## Cu7IrAl8O16 [P2/m], far pair
Hartree-Fock results
remark: doubtful: it includes the strain energy of another functional's geometry
interaction energy of the pair (negative for attraction): 0.056 eV